Computed values

Q: What does transition-state theory on rev-vdW-DF2//r2SCAN+rVV10 give for 1,3-dimethylimidazol-2-ylidene adsorbed on amorphous Al2O3 with 7.2 OH/nm² (lateral cell area 1.11 nm², under 10 Pa of gas) (remark: not checked against measurements; one patch of a glass that a learned potential made; the slab has a lower form)?
A: The log10 of the equilibrium fractional coverage by the intact molecule, ignoring reactions (250 °C) is 0.0.

Task: estimate the r²SCAN result for InP (F-43m) with Si on 6.25% of the P sites (1.2×10²¹ cm⁻³) (periodic array of neutral dopants, at the undoped r2SCAN+rVV10 lattice, no spin-orbit coupling) (remark: the same calculation in HSE06 missed its lab check).
Answer: rise of the absorption edge (undoped host with as many holes in rigid bands) 0.519 eV, optical effective mass (undoped host with as many holes in rigid bands) 0.540 m_e and unscreened plasma energy (undoped host with as many holes in rigid bands) 1.77 eV

Task: estimate the GGA-PBEsol result for polar orthorhombic ZrO2 (space group 29) with cation-site Mg at 6.25% and compensating O vacancies on 3.12% of the O sublattice ((001) film with εxx = εyy = +2% in the film plane, one quasirandom Zr30Mg2O62 supercell, monodomain, index 1 for the long axis, index 3 for the polarization direction relative to fluorite) (remark: not checked against measurements).
Answer: piezoelectric constant d33,f of a clamped film (along its normal) -4.99 pm/V

Q: What does RPBE on rescaled r2SCAN geometries give for the Si-F pair (Si on Cu's site and F on Cu's site) in cubic Cu [#225] (108-atom host supercell) (remark: the same calculation in r2SCAN missed its lab check on indium's pairs in Cu and Ag)?
A: The binding energy (of the most stable configuration found, positive if they attract) is 0.099 eV.

Q: What does HSE06 give for V_O near the m-HfO2(001)/a-SiO2 interface (0.6 Å into the amorphous SiO2 from interface 1, total charge 0, reaction: the O vacancy + H2 → 2 H on its cations) (remark: one path at one site in one model; not checked against measurements)?
A: The energy of the initial state relative to the neutral site alone and H2 in the gas is 1.77 eV and the energy of the final state relative to the neutral site alone and H2 in the gas is 0.26 eV.

Task: estimate the r²SCAN result for an added Nb atom (bonded to 6 O at 1.80 to 2.21 Å; 2.9 Å into the monoclinic HfO2(010) from the electrode's outer plane) at Nb on Hf's site (2.9 Å into the monoclinic HfO2(010) from the electrode's outer plane) in a stack of m-HfO2(010) with TiN(001) top and bottom electrodes and 3.7 additional O atoms per nm² (remark: one small model of the interface).
Answer: Bader charge of Nb (ground state) 2.84 e and gain of electrons on the atom with a core hole (in the bands within about 1 eV of the Fermi level) 0.89

Task: estimate the ωB97M-V//PBE0-D3(BJ) result for the gas-phase reaction SiF4(NH3) → SiF4 + NH3 (remark: not checked against measurements).
Answer: bond dissociation enthalpy at 298 K 35.0 kJ/mol, Gibbs energy of reaction at 298 K and 1 bar -6 kJ/mol, Gibbs energy of reaction at 500 K and 1 bar -33 kJ/mol and Gibbs energy of reaction at 700 K and 1 bar -60 kJ/mol

Q: What does scalar-relativistic MP2 give for an isolated pair of neutral Tl atoms (lowest electronic state found, head-on collision, by centre-of-mass energy) (remark: not checked against measurements; lacks spin-orbit coupling, which matters here)?
A: The distance of closest approach (at 1 eV) is 2.205 Å, the distance of closest approach (at 3 eV) is 2.069 Å, the distance of closest approach (at 10 eV) is 1.851 Å, the distance of closest approach (at 30 eV) is 1.612 Å and the distance of closest approach (at 100 eV) is 1.336 Å.

Q: What does r2SCAN+rVV10 give for one W atom on free-standing monolayer 1H-MoTe2 with O in place of one Te of the upper face (remark: this method missed its lab check)?
A: The binding energy (at its deepest site, against the free atom, positive if bound) is 5.73 eV, the energy relative to bulk W (at its deepest site) is 2.63 eV and the energy relative to an adatom on the pristine sheet (at its deepest site) is -4.08 eV.

Task: estimate the CCSD(T)//PBE0-D3(BJ) result for the gas-phase reaction SbHMe2 → SbMe2 + H.
Answer: bond dissociation enthalpy at 298 K 278.8 kJ/mol

Q: What does transition-state theory on r2SCAN-D4//PBE0-D3(BJ) give for the gas-phase reaction BiH2(NiPr2) → BiH2(NHiPr) + propene (remark: not checked against measurements)?
A: The log10 of the high-pressure rate constant in s⁻¹ (200 °C) is -12.2, the log10 of the high-pressure rate constant in s⁻¹ (300 °C) is -7.6 and the log10 of the high-pressure rate constant in s⁻¹ (400 °C) is -4.4.

Task: estimate the r2SCAN+rVV10 result for one W atom on free-standing monolayer 1T-HfS2 with one S vacancy in the upper face (remark: not checked against measurements; assumes that the spin changes freely).
Answer: barrier to pass through the sheet from where it lands (from above) 2.10 eV and barrier to pass through the sheet from where it lands (from below) 2.30 eV

Task: estimate the r2SCAN-D4//ωB97X-D3(BJ) result for the gas-phase dissociative ionization e⁻ + AlH(NMe2)2 → AlH(NMe2) + NMe2⁺ + 2 e⁻ (remark: not checked against measurements; a ground state's spin is unsure; the ion is taken intact, though it has a lower isomer).
Answer: thermochemical threshold energy at 0 K 12.19 eV

Task: estimate the transition-state theory on PBE0-D3(BJ)//ωB97M-V result for the gas-phase reaction Ru(hfac)2(CO)2 + H2 → RuH(hfac)(CO)2 + Hhfac (hfac: hexafluoroacetylacetonato) (remark: not checked against measurements; oxidative addition wasn't searched).
Answer: log10 of the rate per molecule in s⁻¹ under 100 Pa of the co-reactant (200 °C) -3.4, log10 of the rate per molecule in s⁻¹ under 100 Pa of the co-reactant (300 °C) -2.2 and log10 of the rate per molecule in s⁻¹ under 100 Pa of the co-reactant (400 °C) -1.3

Q: What does binary-encounter-Bethe (BEB) theory on Hartree-Fock orbitals with an ωB97M-V threshold give for gaseous AlCl(OH2) (name: aquachloroaluminium) (remark: not checked against measurements)?
A: The total electron-impact ionization cross section at 70 eV is 9.06 Å², the total electron-impact ionization cross section at 100 eV is 8.52 Å², the total electron-impact ionization cross section at 200 eV is 6.49 Å², the total electron-impact ionization cross section at 500 eV is 3.70 Å² and the total electron-impact ionization cross section at 1000 eV is 2.22 Å².

Q: What does scalar-relativistic ωB97M-V give for an isolated neutral O–Ne atom pair (lowest-energy state found, classical scattering from the repulsive branch, as a function of c.m. collision energy) (remark: not checked against measurements)?
A: The momentum-transfer cross section (at 100 eV) is 1.49 Å², the momentum-transfer cross section (at 300 eV) is 0.816 Å², the momentum-transfer cross section (at 1000 eV) is 0.354 Å² and the momentum-transfer cross section (at 3000 eV) is 0.127 Å².

Q: What does a mean-field microkinetic model on r2SCAN+rVV10//rev-vdW-DF2 (worse than guessing on published processes) give for thermal ALD of NiAl on Al/Ni-terminated NiAl(110) from Ni(CO)4, then AlI3, then H2 (doses: 10 Pa for 2 s then 100 Pa for 10 s then 100 Pa for 10 s, with 5 s purges) (remark: this model missed its lab check; growth from the precursor alone may be false; the model has no sink for the precursor's carbon, so any that stays limits growth; unlimited, CVD-like growth from an endless supply of gas, off the film's composition, with solid Al2O3 favoured; the precursor alone deposits more if its residues can form a compound)?
A: The net Al growth per cycle (400 °C) is 12 atoms/nm² and the net Ni growth per cycle (400 °C) is 1900 atoms/nm².

Q: What does HSE06+D3(BJ)//r2SCAN+rVV10 give for Mn_6 cluster on the clean AlN(10-10) surface (no reaction with the surface) (remark: the same calculation in r2SCAN+rVV10 missed its lab check; a larger cell may hold a lower, longer shape; the program warned about an electronic state)?
A: The energy of the heaped or upright form less the flat-lying form is -0.08 eV.

Q: What does r2SCAN+rVV10 on rescaled rev-vdW-DF2 geometries give for subsurface interstitial O under the Si-terminated IrSi(011) surface (axes b < a < c, the most weakly bound atom of an adsorbed layer of 5.1 O atoms/nm² (4 per cell), with the others left on the surface, most stable site up to 2.15 Å deep) (remark: the same calculation in rev-vdW-DF2 missed its lab check on pure metals; the layer reconstructs the surface, and other reconstructions may be lower; a whole plane shifted sideways, so it may depend on the slab's size; metastable, as a structure with another adatom moved lies lower; reference state: metastable, as a structure with a displaced host atom lies lower)?
A: The energy relative to O on the surface is 1.02 eV.

Task: estimate the optB88-vdW//r2SCAN+rVV10 result for the reaction [CH3S]* + Ru(tmm)(CO)3 → [CH3S]Ru(tmm)(CO)2* + CO (Ru(tmm)(CO)3 = tricarbonyl(trimethylenemethane)ruthenium) at a full inhibitor layer of methanethiol (bound by MeSH → CH3S* + ½ H2; 6.3 per nm²), less one molecule per cell, on bare (0001) face of ruthenium (1.57 nm² supercell) (remark: not checked against measurements; a spectator ligand has slipped on or left its metal; from a constrained structure, not a true saddle).
Answer: transition-state energy (relative to the separated reactants) -0.02 eV and activation barrier (from the adsorbed state) 0.67 eV

Task: estimate the r²SCAN result for an O atom (bonded to 1 In and 2 Ga; 2.96 Å from the defect) at interstitial H (charge -1; as a hydroxyl; nearest metals Zn at 2.4 Å, Zn at 2.5 Å, Zn at 2.6 Å, In at 2.8 Å and Zn at 3.1 Å) in amorphous In-Ga-Zn oxide (In:Ga:Zn = 1:1:2) (remark: such values missed their lab check; a learned potential made the glass; it may ionize in a larger cell; metals trap two of the electrons, and in HSE06 such forms are almost never as stable as charge +1).
Answer: quadrupole coupling C_Q of ¹⁷O 5.37 MHz and field-gradient asymmetry η 0.28

Task: estimate the r2SCAN+rVV10 result for monoclinic ZrO2, space group P21/c, with Lu on 6.25% and Nb on 6.25% of cation sites (fully relaxed, single Zr28Lu2Nb2O64 SQS).
Answer: effective coordination number of O 3.4 and mean bond length of O 2.138 Å

Task: estimate the r²SCAN result for amorphous indium gallium zinc oxide (In:Ga:Zn = 2:1:2 in atomic ratio) with interstitial oxygen (charge -2, as an oxide ion, with O bonded to Ga at 1.91 Å, Ga at 1.97 Å, Zn at 2.00 Å, Zn at 2.14 Å) (remark: a learned potential made the glass).
Answer: highest harmonic wavenumber of the defect's atoms, with the host held 608 cm-1 and Bader charge of that O -1.32 e

Q: What does DD-r2SCAN give for a complex of a magnesium-on-silicon substitution and the hydrogen interstitial in α-quartz SiO2 [#154] (total magnetization (μB): 0 for q = +1, 1 for q = 0, metastable minimum for q = 0) (remark: it has rearranged away from the named sites; a lower electronic state was found; such values missed their lab check)?
A: The vertical emission energy if radiative (electron capture at charge +1) is 1.91 eV and the vertical photoionization energy (hole release from charge +1) is 8.67 eV.

Task: estimate the B2GP-PLYP-D3(BJ)//ωB97X-D3(BJ) result for gaseous AsBr2 (name: arsenic dibromide) (remark: not checked against measurements; a ground state's spin is unsure).
Answer: adiabatic electron affinity 1.84 eV and anion vertical detachment energy 1.93 eV

Q: What does harmonic transition-state theory on RPBE//rev-vdW-DF2 give for bond cleavage in MoNF* yielding MoN* and F* on the Mo/N-terminated (001) facet of β-phase Mo2N?
A: The log10 of the forward rate constant in s⁻¹ (200 °C) is -2.0, the log10 of the forward rate constant in s⁻¹ (300 °C) is 0.6, the log10 of the forward rate constant in s⁻¹ (400 °C) is 2.4 and the log10 of the backward rate constant in s⁻¹ (300 °C, per site at unit coverages) is 7.9.

Task: estimate the r²SCAN result for an In atom (neighbours O at 2.06, 2.08, 2.09, 2.23 and 2.24 Å; nearest metal Zn at 3.21 Å; 2.33 Å from the defect) at an O vacancy (charge +2; the missing O was bonded to 2 In, 1 Ga and 1 Zn; nearest metals Ga at 2.3 Å, In at 2.3 Å, In at 2.5 Å, Zn at 2.7 Å and In at 3.6 Å) in In-Ga-Zn oxide (amorphous, 4:1:1 metal atomic ratio) (remark: not checked against measurements; a learned potential made the glass; includes a lasting rearrangement of the glass; without the cell's charged background, about 0.2 eV higher per unit of positive charge; with the core hole its sign may differ).
Answer: initial-state In 1s binding-energy shift (relative to its element's mean in the defect-free film) 0.14 eV and initial-state In 1s binding-energy shift (relative to the same atom without the defect) 0.55 eV

Task: estimate the PBE0-D3(BJ)//ωB97X-D3(BJ) result for the gas-phase dissociative ionization e⁻ + Mo(CO)4(OH2) → Mo(CO)3(OH2) + CO⁺ + 2 e⁻ (remark: not checked against measurements).
Answer: thermochemical threshold energy at 0 K 15.62 eV

Q: What does r²SCAN give for interstitial C in C54 TiSi2 [Fddd] (in the lowest form on its migration path) (remark: a rival form or path lies close; not checked against measurements)?
A: The lowest principal value of the elastic dipole (positive if it expands the crystal) is -3.4 eV, the middle principal value of the elastic dipole (positive if it expands the crystal) is -1.4 eV and the highest principal value of the elastic dipole (positive if it expands the crystal) is 15.0 eV.

Q: What does r2SCAN+rVV10 give for Mo(CO)6 on mono-H-terminated Ge(100)-(2×1), both dimer atoms carrying one H each (molecularly adsorbed at 0.78 per nm²)?
A: The shortest nonbonded distance from adsorbate Mo to surface H is 3.50 Å.

Task: estimate the r2SCAN+rVV10 result for the reaction Si-H + HCl → Si-Cl + H2 of one molecule with one Si-H bond in non-crystalline SiCN hydrogenated to 39 at.% H (cell formula Si36N22C28H54) (for a single site chosen for its low-energy transition state, bond length 1.5 Å, the Si under attack bound to 1 H, 2 N and 1 C and the departing H to 1 Si) (remark: barely checked against measurements; the glass is a bond-switching model; probably about 0.2 eV too low, to judge by coupled cluster on molecules).
Answer: transition-state energy (relative to the free gas and the empty glass) 0.56 eV and activation barrier (from the molecule's lowest state beside the bond) 0.27 eV

Q: What does r2SCAN + spin-orbit coupling + Boltzmann transport with a constant mean free path give for tetragonal LuCuSb2 [#129] (r2SCAN-optimized geometry) (remark: not checked against measurements)?
A: The transverse orbital magnetoresistance Δρ/ρ (averaged over three axes, with field times mean free path at 100 T nm) is 2.2 %, the transverse orbital magnetoresistance Δρ/ρ (averaged over three axes, with field times mean free path at 1000 T nm) is 56 %, the longitudinal orbital magnetoresistance Δρ/ρ (averaged over three axes, with field times mean free path at 100 T nm) is 1.3 % and the longitudinal orbital magnetoresistance Δρ/ρ (averaged over three axes, with field times mean free path at 1000 T nm) is 28 %.